{"formula": "diindium pentatelluride(I)", "case": "temperature: 300 K", "xc": "r²SCAN+rVV10", "median speed of heat-carrying phonons along the lowest-κ direction [km s⁻¹]": 0.80, "median lifetime of the phonons responsible for heat conduction along the hardest heat-flow direction [ps]": 36}
{"formula": "CaSi2O5", "sg": "P-1", "case": "at 300 K", "xc": "r²SCAN", "median speed of heat-carrying phonons along the lowest-κ direction [km s⁻¹]": 2.5, "median lifetime of the phonons responsible for heat conduction along the hardest heat-flow direction [ps]": 5.0}